Calculated properties

At the PBEsol level, the band of the Si-H stretch of SiH bonded to Ge and two Si (one mode per cell) at the reacting site after the step SiH3CH3(g) → SiH2CH3* + H* (at two bonded surface atoms (bare Ge and bare Ge)) on H-terminated Si(110) (apart from the reaction site) (simulation cell of 1.3 nm²) (remark: not checked against measurements; the product may have lower forms) shows an infrared intensity per cell for polarization perpendicular to the surface of 6.6 km/mol. At the PBEsol level, the band of the O-H stretch of weakly hydrogen-bonded OH bonded to Si (one mode per cell) at the reacting site after the step O-H* + O-Si(nPr)Cl2* → (O)2Si(nPr)Cl* + HCl (earlier: Si(nPr)Cl3 binds at O-H and loses Cl as HCl) on amorphous SiO2 with 4.1 OH per nm² (1.5 nm² cell) (remark: not checked against measurements; one small patch, and a learned potential made the glass; the product may have lower forms; rough, from few k-points) shows a per-cell infrared absorption intensity summed over x and y in the surface plane of 460 km/mol.